Simulation summary

r2SCAN+rVV10 predicts that BiGeTe₃ [R3̄] has a D_calc of 6.51 g/cm³ and a crystal binding energy relative to isolated atoms of 3.02 eV/atom.
DFT-PBE predicts that Sc₂TiPt₅ [I4/mmm] has a mean atomic volume of 16.4 Å³ per atom.
DFT-r2SCAN gives Ho2OsGe2 [C2/m] an E_form of -0.79 eV/atom.
r2SCAN+U gives Co3MnO4 [R-3m] a theoretical band-gap energy of 2.39 eV.